DFT results

r2SCAN predicts that Ag3SnAs7 (P21/m, No. 11) has an average Bader volume per Ag atom of 21.6 Å³, an average Bader volume per Sn atom of 22.6 Å³ and an average Bader volume per As atom of 24.2 Å³.
r2SCAN+rVV10 gives AuIn2Te4 (P3m1) an average Bader volume per Au atom of 28.1 Å³, an average Bader volume per In atom of 22.3 Å³ and an average Bader volume per Te atom of 39.3 Å³.
r2SCAN+rVV10 predicts that Ba4RhAsBr2 (P2/m, No. 10) has an average Bader volume per Ba atom of 29.8 Å³, an average Bader volume per Rh atom of 39.5 Å³, an average Bader volume per As atom of 44.2 Å³ and an average Bader volume per Br atom of 43.2 Å³.
r2SCAN predicts that La6CO3N2 (C2/m, No. 12) has an average Bader volume per La atom of 20.6 Å³, an average Bader volume per C atom of 18.7 Å³, an average Bader volume per O atom of 14.6 Å³ and an average Bader volume per N atom of 16.5 Å³.
r2SCAN gives Mg2AgAu4Al (R-3m, No. 166) an average Bader volume per Mg atom of 5.5 Å³, an average Bader volume per Ag atom of 17.5 Å³, an average Bader volume per Au atom of 25.1 Å³ and an average Bader volume per Al atom of 7.2 Å³.
r2SCAN predicts that Sc3Co7Ni2 (R-3m) has an average Bader volume per Sc atom of 10.6 Å³, an average Bader volume per Co atom of 14.2 Å³ and an average Bader volume per Ni atom of 13.3 Å³.
r2SCAN predicts that CaZnP2O7 (P21/c, No. 14) has an average Bader volume per Ca atom of 12.3 Å³, an average Bader volume per Zn atom of 9.7 Å³, an average Bader volume per P atom of 2.7 Å³ and an average Bader volume per O atom of 14.9 Å³.
r2SCAN gives RhInGa (Pnma) an average Bader volume per Rh atom of 19.3 Å³, an average Bader volume per In atom of 17.3 Å³ and an average Bader volume per Ga atom of 14.0 Å³.
r2SCAN predicts that Co3Ir (Pm-3m, No. 221) has an average Bader volume per Co atom of 10.4 Å³ and an average Bader volume per Ir atom of 17.1 Å³.
r2SCAN gives ordered Hf0.75Ti0.25Pd3 (P4/mmm, No. 123) an average Bader volume per Hf atom of 12.4 Å³, an average Bader volume per Ti atom of 9.9 Å³ and an average Bader volume per Pd atom of 16.8 Å³.
r2SCAN predicts that HfZrPd4Al2 (P-6m2, No. 187) has an average Bader volume per Hf atom of 14.0 Å³, an average Bader volume per Zr atom of 14.0 Å³, an average Bader volume per Pd atom of 22.7 Å³ and an average Bader volume per Al atom of 8.3 Å³.
r2SCAN+U+rVV10 predicts that CuSO4·H2O (P-1) has an average Bader volume per Cu atom of 9.3 Å³, an average Bader volume per H atom of 1.5 Å³, an average Bader volume per S atom of 3.4 Å³ and an average Bader volume per O atom of 14.0 Å³.